DFT results

## Ni2Si (Pnma), Ni on Si's site paired with one Si vacancy
r2SCAN + transition-state theory with r2SCAN vibrations results
remark: this method missed its lab check on diffusion in compounds; a lower path may exist; uses lower magnetic states in which it wasn't relaxed
log10 of the defect diffusion coefficient along the c axis in cm²/s at 300 °C: -22.0

## AlAu (P2_1/m), V_Al, β = 92°
r2SCAN + transition-state theory with r2SCAN vibrations results
remark: this method missed its lab check on diffusion in compounds; the path runs obliquely to this direction
decadic logarithm of the defect diffusivity in cm²/s at 300 °C, across (100): -8.9